{"formula": "lead", "sg": "I4/mmm", "xc": "DFT-r2SCAN", "density of states N(E) averaged over approximately EF ± 0.2 eV [states/eV per atom]": 0.521, "average Fermi velocity [10⁵ m/s]": 14.46, "Hill shear modulus [GPa]": 7.18, "isotropic Young's modulus in the Voigt–Reuss–Hill (VRH) scheme [GPa]": 20.42, "second-order elastic constant C11 [GPa]": 43.53, "second-order elastic constant C12 [GPa]": 42.24, "measured": "Pb (Fm-3m): shear modulus 5.4 GPa, Young's modulus 16 GPa (thin rod)"}
{"formula": "Co4MnTe6", "sg": "R-3", "case": "-3% (0001) biaxial strain, out-of-plane dimension fixed", "xc": "DFT-PBEsol", "remark": "not the ground state", "average nearest-neighbor distance ⟨dNN⟩ [Å]": 2.499, "shortest Te–neighbor distance in the first coordination shell [Å]": 2.483, "distance from Te to its farthest first-shell neighbor [Å]": 2.587}
{"formula": "AgInZr", "sg": "P-62m", "xc": "DFT-r2SCAN", "E_f [eV per atom]": -0.22}
{"formula": "AuRh7", "sg": "Fm-3m", "xc": "RPA@r²SCAN", "E_f [eV per atom]": 0.12}